DFT results

Compound  Space group  Theory  Formation energy from the elements [eV per atom]  observed
cadmium selenide (CdSe)  #152  r2SCAN+rVV10  -0.7  CdSe (α, P63mc): formation enthalpy -147.7 kJ/mol (298.15 K, second-law evaluation, Knudsen effusion vapour pressure)
Ti$_3$ZrNiMgO$_{10}$  #2  hybrid DFT (HSE06)  -3.0  -
NaSi  P42/nmc  r2SCAN+rVV10  0.0  -
Zr$_5$Hf$_2$N$_8$  #166  DFT (r2SCAN)  -1.8  -
Mn$_3$CaSi$_2$O$_8$  #31  r2SCAN+U  -2.8  -
Nb6Ni16Ge3As4  R-3m  DFT (r2SCAN)  -0.3  -
In$_2$NiPr  #63  DFT (r2SCAN)  -0.5  -
HfSc$_3$C$_3$  #214  DFT (LDA)  -0.6  -
ScCuSi$_2$O$_6$  #15  hybrid DFT (HSE06)  -2.7  -
Ti14W4B4C17  P-3m1  DFT (r2SCAN)  -0.8  -
Sn$_3$CaNaGeAs$_4$  #160  r2SCAN+rVV10  -0.4  -
CsBa4Sr2TiRu4O18  P-3m1  r2SCAN+rVV10  -2.3  -